First-principles data

nickel monosilicide (NiSi) in Pnma, point defect Zn_Si by r2SCAN meta-GGA (remark: not checked against measurements) → formation energy above that of the most favorable Zn site, at the Ni-rich extreme where the formation energy of a native defect falls to zero 0.00 eV, formation energy above that of the most favorable Zn site, at the Si-rich extreme where the formation energy of a native defect falls to zero 1.10 eV, relative formation energy of Zn (most stable site = 0) at chemical potentials midway between the two limits 0.00 eV
cobalt disilicide (CoSi2) in Fm-3m, point defect Zn_Si by r2SCAN meta-GGA (remark: not checked against measurements) → formation energy above that of the most favorable Zn site, at the Co-rich extreme where the formation energy of a native defect falls to zero 0.00 eV, formation energy above that of the most favorable Zn site, at the Si-rich extreme where the formation energy of a native defect falls to zero 1.06 eV, relative formation energy of Zn (most stable site = 0) at chemical potentials midway between the two limits 0.35 eV
cobalt monosilicide (CoSi) in P213, point defect Zn_Si by r2SCAN meta-GGA (remark: not checked against measurements) → formation energy above that of the most favorable Zn site, at the Co-rich extreme where the formation energy of a native defect falls to zero 0.00 eV, formation energy above that of the most favorable Zn site, at the Si-rich extreme where the formation energy of a native defect falls to zero 0.58 eV, relative formation energy of Zn (most stable site = 0) at chemical potentials midway between the two limits 0.00 eV